DFT results

Q: What does r²SCAN+rVV10 give for Cr$_{\mathrm{Si}}$ (site 1 of 2) in silicon(IV) selenide (No. 14) (1 in 8) (remark: doubtful: it includes the strain energy of another functional's geometry)?
A: The ΔE$_{sub}$ is 0.72 eV.

Task: estimate the BEEF-vdW result for Ni$_{\mathrm{Au}}$ (7-fold site) in Au$_2$Ge$_2$ScY (No. 156) (1 in 8) (remark: doubtful: it includes the strain energy of another functional's geometry).
Answer: ΔE$_{sub}$ -0.41 eV

Task: estimate the DFT-r2SCAN result for P$_{\mathrm{As}}$ in As$_2$Rb$_2$Sn (No. 72) (1 in 12).
Answer: ΔE$_{sub}$ 0.19 eV

Q: What does PET-OMat-S (machine-learned potential) give for Nb$_{\mathrm{Mo}}$ in CoMo$_2$Rh (No. 123) (1 in 16)?
A: The ΔE$_{sub}$ is -0.30 eV.

Task: estimate the PBEsol+D3 result for Pb$_{\mathrm{Bi}}$ in Bi$_2$Na (No. 227) (1 in 16) (remark: doubtful: it includes the strain energy of another functional's geometry).
Answer: ΔE$_{sub}$ 0.31 eV

Q: What does r²SCAN+rVV10+SOC give for In substituting for Pd (site 2 of 4) in PtPd9Au2 (P4/mmm) (1 in 18) (remark: doubtful: it includes the strain energy of another functional's geometry)?
A: The ΔE$_{sub}$ is -1.80 eV.

Q: What does DFT (LDA) give for Sb$_{\mathrm{Ag}}$ in delafossite silver indium oxide (No. 166) (1 in 7) (remark: doubtful: it includes the strain energy of another functional's geometry)?
A: The ΔE$_{sub}$ is 0.19 eV.

Task: estimate the PET-MAD-S 1.6 (machine-learned potential) result for Cu$_{\mathrm{Ag}}$ in Ag$_2$Ba$_3$Mg (No. 123) (1 in 8).
Answer: ΔE$_{sub}$ 0.79 eV

Task: estimate the DFT-PBEsol result for Al$_{\mathrm{Si}}$ in Ni$_7$Si (No. 225) (1 in 4).
Answer: ΔE$_{sub}$ 0.28 eV

Task: estimate the BEEF-vdW result for Sn substituting for Ru in Ba3ZrRu2O9 (P63/mmc) (1 in 4) (remark: doubtful: it includes the strain energy of another functional's geometry).
Answer: ΔE$_{sub}$ -1.25 eV

Task: estimate the r²SCAN+D4 result for Cu$_{\mathrm{Hg}}$ (next to 1 Cl and 1 P) in Cl$_2$Hg$_2$P (No. 12) (1 in 12) (remark: doubtful: it includes the strain energy of another functional's geometry).
Answer: ΔE$_{sub}$ 0.76 eV

Q: What does SevenNet-0 (machine-learned potential) give for Zr$_{\mathrm{Ti}}$ in Ge$_3$Nb$_3$Ti$_2$ (No. 193) (1 in 8)?
A: The ΔE$_{sub}$ is 0.47 eV.

Q: What does DFT-HSE06 give for Au$_{\mathrm{In}}$ (site 1 of 2) in monoclinic indium orthovanadate (No. 12) (1 in 4)?
A: The ΔE$_{sub}$ is 6.12 eV.

Q: What does MACE-MPA-0 (machine-learned potential) give for Au$_{\mathrm{Ir}}$ (site 2 of 3) in Ir$_4$La$_2$MgSi$_3$ (No. 21) (1 in 12)?
A: The ΔE$_{sub}$ is 1.39 eV.

Task: estimate the SevenNet-l3i5 (machine-learned potential) result for F substituting for O (site 1 of 4) in MgSiO3 (Imm2) (1 in 18).
Answer: ΔE$_{sub}$ 0.06 eV

Q: What does rev-vdW-DF2 give for Cd$_{\mathrm{Al}}$ (10-fold site) in Al$_2$Pd (No. 62) (1 in 16) (remark: doubtful: it includes the strain energy of another functional's geometry)?
A: The ΔE$_{sub}$ is 0.51 eV.

Q: What does optB88-vdW give for Ni$_{\mathrm{Nb}}$ in diniobium pentoxide (No. 2) (1 in 8) (remark: doubtful: it includes the strain energy of another functional's geometry)?
A: The ΔE$_{sub}$ is 10.18 eV.

Task: estimate the DFT-HSE06 result for Pt substituting for Co in MgLaCoAl2 (P4/mmm) (1 in 8).
Answer: ΔE$_{sub}$ -1.82 eV

Task: estimate the DFT-r2SCAN result for Te$_{\mathrm{As}}$ in As$_2$Ga$_5$In$_2$Sb$_5$ (No. 44) (1 in 4) (remark: doubtful).
Answer: ΔE$_{sub}$ 0.41 eV

Q: What does DFT-PBEsol give for Cu substituting for Pt (site 3 of 3) in RhPt5 (P4/mmm) (1 in 45)?
A: The ΔE$_{sub}$ is -0.20 eV.

Task: estimate the DFT-PBEsol result for K$_{\mathrm{Na}}$ in B$_2$Na$_2$Se$_7$ (No. 2) (1 in 8).
Answer: ΔE$_{sub}$ -0.44 eV

Task: estimate the DFT (LDA) result for Zn substituting for Li in LiBaSb (P63/mmc) (1 in 8) (remark: doubtful).
Answer: ΔE$_{sub}$ 1.38 eV

Q: What does DFT-HSE06 give for P substituting for S (5-fold site) in RhCo8S8 (I4/mmm) (1 in 16)?
A: The ΔE$_{sub}$ is -0.27 eV.

Q: What does PET-MAD-S 1.6 (machine-learned potential) give for Si$_{\mathrm{Al}}$ (10-fold site) in Al$_5$Ni (No. 140) (1 in 40)?
A: The ΔE$_{sub}$ is 0.37 eV.

Q: What does DFT (LDA) give for Cl$_{\mathrm{C}}$ in niobium gallium carbide MAX phase (1 in 8) (remark: doubtful: it includes the strain energy of another functional's geometry)?
A: The ΔE$_{sub}$ is 3.24 eV.

Task: estimate the DFT-PBEsol result for Sn$_{\mathrm{Ga}}$ (site 1 of 3) in Cu$_3$Ga$_4$InY$_2$ (No. 21) (1 in 12).
Answer: ΔE$_{sub}$ 0.30 eV

Task: estimate the r²SCAN+rVV10+SOC result for Sn substituting for Ga in Ti4GaGeN2 (P-6m2) (1 in 4) (remark: doubtful).
Answer: ΔE$_{sub}$ 0.44 eV

Q: What does DFT (LDA) give for Mo substituting for Hf (next to 3 C and 3 N) in Hf2ZrC2N (P3m1) (1 in 8) (remark: doubtful: it includes the strain energy of another functional's geometry)?
A: The ΔE$_{sub}$ is 2.85 eV.

Q: What does DFT-HSE06 give for Ba$_{\mathrm{Na}}$ in Na$_2$O$_4$Rb$_2$Th (No. 12) (1 in 6) (remark: doubtful: it includes the strain energy of another functional's geometry)?
A: The ΔE$_{sub}$ is -0.25 eV.

Task: estimate the DFT-r2SCAN result for Ag substituting for Pd (next to 6 Pd and 8 Sc) in Sc4RhPd3 (P4/mmm) (1 in 12).
Answer: ΔE$_{sub}$ 1.32 eV

Q: What does DFT-PBEsol give for Pb substituting for Si (site 1 of 2) in SnSiGe2 (P-4m2) (1 in 8)?
A: The ΔE$_{sub}$ is 0.59 eV.

Q: What does DFT-PBEsol give for Cr$_{\mathrm{Nb}}$ in columbium (No. 229) (1 in 32)?
A: The ΔE$_{sub}$ is 0.41 eV.